Calculated properties

hexagonal La2O3 (P-3m1), Al on La's site next to a vacancy of La, charge -3, atom: O with 1 Al at 1.79 Å and 2 La at 2.30 Å, 1.8 Å from the defect | PBEsol ΔSCF on r2SCAN geometries (remark: such values missed their lab check) | O 1s core-level shift relative to the same site in the perfect crystal: -0.30 eV | ΔEB(O 1s) relative to the perfect-crystal O site average: -0.17 eV